Simulation summary

Compound, Symmetry, Method, Result
V₄C₃, "Cmmm, orthorhombic", r2SCAN, interband ε2 (0.5 eV) 63; interband ε2 (0.75 eV) 47; interband ε2 (1 eV) 31; interband ε2 (1.25 eV) 29; interband ε2 (1.5 eV) 29; interband ε2 (2 eV) 25
Ca₂Pt₄Sn₃, "Cmce, orthorhombic", r2SCAN, interband ε2 (3 eV) 9.7; interband ε2 (5 eV) 7.2
Nb₃PTe₃, "P6₃/m, hexagonal", r2SCAN, interband ε2 (3 eV) 10; interband ε2 (5 eV) 9.6
Ca₂NiAu₃Ga₄, "P4̄m2, tetragonal", r2SCAN, interband ε2 (0.5 eV) 86; interband ε2 (0.75 eV) 67; interband ε2 (1 eV) 36; interband ε2 (1.25 eV) 22; interband ε2 (1.5 eV) 19; interband ε2 (2 eV) 14
MoHS, P21/m, r2SCAN+rVV10, interband ε2 (0.5 eV) 4.5; interband ε2 (0.75 eV) 10; interband ε2 (1 eV) 10; interband ε2 (1.25 eV) 7.2; interband ε2 (1.5 eV) 5.3; interband ε2 (2 eV) 6.0
Ba₂PtAg₃, "Fmmm, orthorhombic", r2SCAN, interband ε2 (3 eV) 8.4; interband ε2 (5 eV) 3.9
La₂Pt₃Zn₆, "P6̄2m, hexagonal", r2SCAN, interband ε2 (3 eV) 9.8; interband ε2 (5 eV) 5.4
La₃Mg₂Co, "Cmmm, orthorhombic", r2SCAN, interband ε2 (0.5 eV) 86; interband ε2 (0.75 eV) 57; interband ε2 (1 eV) 48; interband ε2 (1.25 eV) 37; interband ε2 (1.5 eV) 28; interband ε2 (2 eV) 18
NiAgAu₂, "P4/mmm, tetragonal", r2SCAN, interband ε2 (0.5 eV) 130; interband ε2 (0.75 eV) 94; interband ε2 (1 eV) 48; interband ε2 (1.25 eV) 29; interband ε2 (1.5 eV) 22; interband ε2 (2 eV) 17
Y₃Pd₂Zn₉, "Immm, orthorhombic", r2SCAN, interband ε2 (0.5 eV) 97; interband ε2 (0.75 eV) 62; interband ε2 (1 eV) 48; interband ε2 (1.25 eV) 37; interband ε2 (1.5 eV) 27; interband ε2 (2 eV) 15
Y₂ScCu₃, "P4/mmm, tetragonal", r2SCAN, interband ε2 (0.5 eV) 62; interband ε2 (0.75 eV) 54; interband ε2 (1 eV) 27; interband ε2 (1.25 eV) 12; interband ε2 (1.5 eV) 7.2; interband ε2 (2 eV) 6.3
Y₂Ga₃, "Fdd2, orthorhombic", r2SCAN, interband ε2 (0.5 eV) 67; interband ε2 (0.75 eV) 34; interband ε2 (1 eV) 32; interband ε2 (1.25 eV) 30; interband ε2 (1.5 eV) 29; interband ε2 (2 eV) 21